La2O2Se in No. 164, vacant oxygen site, growth conditions most conducive to defect formation / r2SCAN with HSE06 band edges (remark: further charges may be stable) / midgap formation energy: -0.58 eV
CdGeP2 chalcopyrite, cadmium antisite on the germanium site, growth conditions most conducive to defect formation / r2SCAN with HSE06 band edges / midgap formation energy: 1.20 eV